Formula & Space group & Case & Functional & Density of states within about 0.4 eV of the Fermi level [states/eV per atom] \\
\hline
MgRhCu$_2$ & P4/mmm, #123 & H$_\text{i}$ (q = 0) center, 32-atom cell & DFT (r2SCAN) & 0.448 \\